Computed values

## Ag3NaGe2S6 [P1]
rSCAN results
remark: doubtful: it includes the strain energy of another functional's geometry
ΔE_mix vs. Cmc21 Ag2GeS3 and Cmc21 Na2GeS3: 6.692 meV atom⁻¹